Calculated properties

amorphous InGaZnO4 quenched at 270 K/ps, Zn atom (bonded to 5 O; 3.74 Å from the defect) at interstitial H (charge -1; as a hydroxyl; nearest metals Zn at 2.6 Å, In at 2.6 Å, In at 2.7 Å, Ga at 3.0 Å and In at 3.4 Å) by LAK on r²SCAN geometries (remark: such values missed their lab check; a learned potential made the glass; metals trap two of the electrons, and in HSE06 such forms are almost never as stable as charge +1) → ⁶⁷Zn quadrupole coupling C_Q (eQV_zz/h) 20.2 MHz